Simulation summary

Task: estimate the HSE06 result for rock salt CaPo.
Answer: computed band gap 2.12 eV

Task: estimate the r²SCAN result for Rh2S [Fm-3m].
Answer: theoretical density 9.18 g/cc, formation energy ΔEcp relative to the most competing phases 215 meV/atom, cohesive energy (E_coh) 4.77 eV/atom and DOS at the Fermi level 0.90 per eV per atom

Task: estimate the r²SCAN result for Zn₃Ag [#221].
Answer: B0 98 GPa

Task: estimate the r²SCAN result for Be₄HgTeSe₃ [#160].
Answer: theoretical density 5.48 g/cc, formation energy ΔEcp relative to the most competing phases 77 meV/atom and cohesive energy (E_coh) 3.49 eV/atom